First-principles data

Compound	Symmetry	System	Method	Remark	Result
process e⁻ + (SiF3)2O → SiF3O⁻ + SiF3 (DEA, gas phase)	-	parent molecule: hexafluorodisiloxane	ωB97M-V//ωB97X-D3(BJ)	not checked against measurements	minimum energy thermochemically required for the reaction at 0 K 2.04 eV
Zr5Pt3	P63/mcm, No. 193	crystal structure from r2SCAN	DFT (PBEsol)	-	average carrier speed at the Fermi level 2.55 ×10⁵ m/s
TiP-type ZrAs	P63/mmc	r2SCAN structure	r2SCAN + SOC + Boltzmann transport with a constant mean free path	the same calculation in r2SCAN missed its lab check	apparent charge-carrier density from the modulus of the mean Hall constant at 295 K 0.567 ×10²² cm⁻³; 295 K Hall mobility per nm of MFP 3.89 cm2/V·s
H-covered Ge(111)	-	neutral Ga atom on Ge's site, periodic surface cell, 1.25 nm²	r2SCAN+rVV10	this method missed its lab check	segregation energy from the eighth atomic layer to the top atomic layer (negative if favourable) 0.22 eV; segregation energy from the eighth atomic layer to the second atomic layer (negative if favourable) 0.11 eV; segregation energy from the eighth atomic layer to the third atomic layer (negative if favourable) 0.03 eV; segregation energy from the eighth atomic layer to the fourth atomic layer (negative if favourable) 0.03 eV; segregation energy from the eighth atomic layer to the top atomic layer, with that site's H gone to the gas as ½ H2 (negative if favourable) 0.28 eV
H-terminated Si(110) (apart from the reaction site)	-	band of the bend of SiH bonded to three Si (4 modes per cell) at the reacting site after the step Cl* + H* → HCl(g) (at two bonded surface atoms (Ge-Cl and Ge-H)), supercell cross-section 1.3 nm²	DFT (PBEsol)	not checked against measurements; the product may have lower forms	infrared intensity per cell for polarization perpendicular to the surface 1.6 km/mol
adsorbed Al(C2H5)Cl2 on the Al-terminated γ-TiAl(110) surface	-	-	detailed balance with unit sticking on r2SCAN+rVV10//rev-vdW-DF2	the same calculation in rev-vdW-DF2 missed its lab check on binding energies; the slab's lower magnetic state isn't used	log10(k_des/s⁻¹) at 200 °C -2.6; log10(k_des/s⁻¹) at 300 °C 0.9; log10(k_des/s⁻¹) at 400 °C 3.3
reaction [In(H2O)6]³⁺ + C6H5O⁻ ⇌ [In(C6H5O)(H2O)5]²⁺ + H2O in aqueous solution	-	ligand, in any protonation state: phenolate	ωB97M-V/SMD//B3LYP-D4 with 12 explicit outer waters	this method missed its lab check; the method's mean absolute error on like measurements is 1.8 log units	log10 K_assoc at T = 25 °C 6.9; ΔG° of reaction at 25 °C -39.4 kJ mol⁻¹
beta-Ga2O3	-	C(O)–H(i) center, charge +3, on the O site with 3 Ga at 1.84 to 1.94 Å, atom: O with 1 C at 1.46 Å and 2 Ga at 1.93 to 2.14 Å, 1.5 Å from the defect	HSE06 ΔSCF on r2SCAN geometries	such values missed their lab check	O 1s BE shift referenced to the same crystallographic site in the pristine host 2.49 eV; O 1s BE shift referenced to the mean over O sites in the pristine host 2.26 eV
gas-phase reaction Zr(OMe)4(PMe3) → Zr(OMe)4 + PMe3	-	-	a collision-limit estimate on r2SCAN-D4//PBE0-D3(BJ)	not checked against measurements; at the collision or kT/h limit	upper limit of log10 k∞ (k∞ in s⁻¹) at 300 °C 13.1
second transition state in the aqueous oxidation of the Ge-Sn bond of Ge(OH)3-SnH3 (a cluster model of GeSn) by peracetic acid	-	3 further explicit waters, etchant at 1 mol/L, multistep oxidation; at this point: Ge-O forms, O-O breaks and H transfer	ωB97M-V/SMD//B3LYP-D4	-	bond order (Wiberg) of the Ge–Sn linkage to the departing fragment 0.17; IAO charge on the central Ge atom 0.97 e; IAO charge q(Sn) of the leaving atom 0.99 e; Ge-O Wiberg bond order (forming bond) 0.26
free-standing wurtzite (P6_3mc) GaN(11-20) slab with 10 cation layers	-	bare surfaces	r2SCAN+rVV10	this method missed its lab check	percent change in the distance between cation planes 1 and 2 with respect to the bulk (counting inward from each surface and averaging the two) -16.0 %; percent change in the distance between cation planes 2 and 3 with respect to the bulk (counting inward from each surface and averaging the two) 4.1 %; percent change in the distance between cation planes 3 and 4 with respect to the bulk (counting inward from each surface and averaging the two) -1.2 %; percent change in the distance between cation planes 4 and 5 with respect to the bulk (counting inward from each surface and averaging the two) 0.3 %; percent change in the distance between cation planes 5 and 6 with respect to the bulk (counting inward from each surface and averaging the two) -0.3 %
N_O in a-InGaZnO4 (cooling rate 3 K/ps)	-	O site, d(O–Ga) = 1.84, 1.86 Å and d(O–In) = 2.20 Å in the pristine structure, EF = E_CBM, chemical potentials from ½N2 and ½O2	DD-PBE0	a learned potential made the glass; not checked against measurements, and a related check on crystals missed; a single hole may be bound too weakly; one site in one model	formation energy in charge state 0 4.66 eV
amorphous Al2O3 with 7.2 OH per nm²	-	N atom (bonded to 2 C and Si, and to Al of the surface) of intact adsorbed trimethyl(pyrrolidino)silane, coverage 0.90 per nm²	PBEsol ΔSCF on r2SCAN+rVV10 geometries	its lab check passed, but had no case like this; one small patch, and a learned potential made the glass; the surface is metastable, as it has a lower form; a bond of the surface opens	BE(N 1s) relative to E_vac of the surface prior to adsorption (single-line experimental calibration) 404.79 eV
bare amorphous HfO2 substrate	-	reaction MoO2Cl2 → MoO2Cl* + Cl* at a full inhibitor layer of butanethiol (bound by BuSH → C4H9S* + H*; 0.8 per nm²), simulation cell cross-section 1.19 nm²	r2SCAN+rVV10	an unconfirmed saddle; one patch of a glass that a learned potential made	reacting Mo-O distance at the transition state 2.03 Å; reacting Cl-Hf distance at the transition state 3.09 Å; reacting Mo-Cl distance at the transition state 2.38 Å; reacting O-Hf distance at the transition state 2.10 Å
fragmentation of surface-bound Mo(NH3)Cl3 into surface-bound MoCl3 and NH3 on the (001) face of beta-Mo2N terminated by molybdenum and nitrogen	-	-	harmonic transition-state theory on optB88-vdW//rev-vdW-DF2	the same calculation in rev-vdW-DF2 missed its lab check on barriers; the barrier may be far too high, as the path may not begin at the reactant's lowest pose	log10(k1/s⁻¹), forward step, T = 200 °C 4.2; log10(k1/s⁻¹), forward step, T = 300 °C 5.6; log10(k1/s⁻¹), forward step, T = 400 °C 6.7
amorphous ternary oxide containing indium and zinc in a mole ratio of 2 to 1	-	10 non-hydroxyl O atoms (those within 4 Å of the defect) at interstitial H (charge +1; as a hydroxyl; nearest metals In at 2.6 Å, In at 2.6 Å, Zn at 2.7 Å, Zn at 2.8 Å and Zn at 3.0 Å)	r2SCAN meta-GGA	not checked against measurements; a learned potential made the glass; includes a lasting rearrangement of the glass; without the cell's charged background, about 0.2 eV higher per unit of positive charge	mean initial-state ΔEB(O 1s) relative to the same atoms with no defect -0.05 eV
substitutional Ti_Hf defect at the (100) 180° domain wall of Pca2_1 HfO2	-	tetragonal order parameter of equal sign on both sides, polar layers in registry, charge q = 0, defect at (0, 0, 0) referred to the nonpolar parent cell, 51 Å² of wall per defect, wall moves by O shifting within its tetrahedral cation cage	HSE06 on r2SCAN+rVV10 geometries	not checked against measurements; the fixed cell favours places midway through a step; depends on the cell's width	domain-wall step barrier through the defect, easier direction 0.276 eV; barrier to the wall stepping through the defect in the less favorable direction 0.277 eV; Ea for domain-wall motion past the defect (overall, easy direction) 0.444 eV; overall energy barrier for the domain wall to pass the defect, harder direction 0.447 eV
loss of one H atom from adsorbed Si2H6 to the Mo(110) surface, leaving SiH3SiH2* and H*, at a chlorine precoverage of 5.3 atoms per nm²	-	cell cross-section 1.12 nm^2	optB88-vdW//rev-vdW-DF2	the same calculation in rev-vdW-DF2 missed its lab check on clean surfaces' barriers; the layer rearranges into a higher form than its reference, and a lower one may exist; an adsorbate has partly split; an adsorbed state may be short-lived; the top lies below the separated reactants or products	reverse activation barrier from the separately adsorbed products -0.08 eV
interstitial H near the interface of SiO2 on Si(110)	-	7.7 Å into the Si from interface 1, bonded to 2 Si at charge +1, bonded to 1 Si at charge -1	HISS	one site in one model; the same calculation in HSE06 missed its lab check	defect effective U parameter centered on charge state 0 -0.33 eV
outward N diffusion at Al-terminated θ-CuAl2(001)	-	subsurface (up to 2.15 Å deep) → surface, most stable site of each, for the weakest-bound N at 9.6 atoms/nm² (7/cell), others still adsorbed	RPBE on rescaled rev-vdW-DF2 geometries	not checked against measurements; the layer reconstructs the surface, and other reconstructions may be lower; a whole plane shifted sideways, so it may depend on the slab's size; metastable, as a structure with another adatom moved lies lower; a lower route may have been missed	overall electronic energy barrier (w/o ZPVE) 0.95 eV
gas-phase dissociative ionization e⁻ + Hf(EtCp)(NMe2) → Hf(EtCp)⁺ + NMe2 + 2 e⁻	-	-	B2GP-PLYP-D3(BJ)//ωB97X-D3(BJ)	not checked against measurements; a ground state's spin is unsure	minimum energy thermochemically required for the reaction at 0 K 9.77 eV
dissociation of adsorbed BBB into adsorbed B2 and B on Rh(111)	-	-	RPBE//rev-vdW-DF2	not checked against measurements	energy change of the surface reaction, each species adsorbed on its own 0.13 eV
interstitial H at the coincidence interface of B20 CoSi(001) with O-terminated α-quartz SiO2(0001)	-	site of lowest segregation energy, one solute atom per 1.54 nm², near-coincidence match of 8:7 surface cells, in-plane rotation 0°, misfit accommodated by straining SiO2 2.9% and 1.8%	r2SCAN meta-GGA	an idealized interface, with no sites tried inside the SiO2; the partner has distorted; the host has moments that may be an artifact; the interface was relaxed in a higher electronic state	distance from the H solute to the nearest Co atom 1.52 Å; distance from the H solute to the nearest Si atom 1.75 Å; Bader partial charge of the H impurity atom -0.44 e; atomic volume of the H solute (Voronoi) 13.5 Å³
uncovered TiN(100) surface	-	reaction HfCl4 → HfCl3* + Cl* (dissociative adsorption), periodic surface cell, 1.16 nm²	rev-vdW-DF2//r2SCAN+rVV10	r2SCAN+rVV10 missed its lab check on barriers; its electronic state is in doubt	activation energy from the adsorbed state 1.52 eV; relative energy of the transition state (zero = separated reactants) -1.68 eV; reverse activation energy 0.09 eV
cubic diamond (C)	-	F(C), charge +2, spin 1/2, about C3v symmetry, nucleus: C with 4 C at 1.53 to 1.55 Å, 2.53 Å from the atom with the most spin, mean of 3 alike, the lower in isotropic coupling's size of 2 such	HSE06 hybrid DFT	-	¹³C isotropic hyperfine parameter a_iso 10.0 MHz; dipolar part of the ¹³C hyperfine interaction, (A∥ − A_iso)/2 0.82 MHz; N↑ − N↓ in the atom's Voronoi cell 0.006 electrons; l = 0 projected spin population in the atom's PAW sphere 0.001 electrons; atomic p spin population ρp (PAW sphere) 0.002 electrons
SiHF2(ads) → SiF2(ads) + H(ads) on Ni-terminated δ-Ni2Si(100) (axes b < a < c)	-	-	rev-vdW-DF2	-	breaking Si-H bond distance at the TS 2.73 Å; magnitude of the TS imaginary frequency with the slab atoms held fixed 325 cm-1; net atomic Bader charges summed over the adsorbate in the transition state 0.04 e; ΔZPE‡ (forward) -0.07 eV
amorphous Si40O70 (SiOₓ, x = 1.75)	-	reaction Si-Si + HF → Si-F + H-Si of one molecule with one Si-Si bond, at one 2.32 Å bond picked as typical, with the attacked Si bonded to 3 O and 1 Si, and the leaving Si to 3 O and 1 Si at angles of 104°, 114° and 115° to the bond, in the product	r2SCAN+rVV10	the glass is a bond-switching model	distance of the leaving Si from the Si under attack 3.86 Å; d(Si–F) between the attacked atom and the F from the molecule 1.58 Å; d(F_molecule–H_transferred) 4.34 Å; distance between the leaving Si and the transferred H 1.47 Å
gas-phase dissociative electron attachment e⁻ + SeCl(NHMe) → Se(NHMe) + Cl⁻	-	-	r2SCAN-D4//ωB97X-D3(BJ)	not checked against measurements	minimum energy thermochemically required for the reaction at 0 K -0.97 eV
amorphous 1:3:6 indium-gallium-zinc oxide	-	In atom (neighbours O at 2.07, 2.16, 2.29 and 2.63 Å; nearest metal Zn at 3.20 Å; 2.04 Å from the defect) with the most spin in its sphere at an O vacancy (charge +1; the missing O was bonded to 1 In and 2 Zn; nearest metals In at 2.0 Å, Zn at 2.5 Å, Zn at 2.9 Å, Zn at 2.9 Å and Zn at 3.0 Å)	HSE06 on r2SCAN geometries	a learned potential made the glass; it may ionize in a larger cell; this form is never the stable one in HSE06	site-projected s spin magnetisation (PAW sphere) 0.217 electrons; p-electron spin moment of the atom within its PAW sphere 0.077 electrons; on-site d spin population (PAW sphere) 0.000 electrons
gaseous WFCl5⁻	-	doublet, anion of: pentachlorofluorotungsten	ωB97X-D3(BJ)	-	lowest Hirshfeld atomic spin density among the Cl atoms -0.01; most positive spin population of an individual chlorine atom from Hirshfeld analysis 0.06
gas-phase reaction MoCpH(CO)3 → MoCp(CO)3 + H	-	-	a collision-limit estimate on PBE0-D3(BJ)	not checked against measurements	upper limit of log10 k∞ (k∞ in s⁻¹) at 200 °C -13.9; upper limit of log10 k∞ (k∞ in s⁻¹) at 300 °C -8.6; upper limit of log10 k∞ (k∞ in s⁻¹) at 400 °C -4.9
InP (F-43m) with Cd on 6.25% of the In sites (1.2×10²¹ cm⁻³)	-	periodic array of neutral dopants, at the undoped r2SCAN+rVV10 lattice, no spin-orbit coupling	LAK on r2SCAN geometries	not checked against measurements	distance of EF below the VB edge 0.232 eV; distance of the Fermi level below the bottom of the conduction band 1.807 eV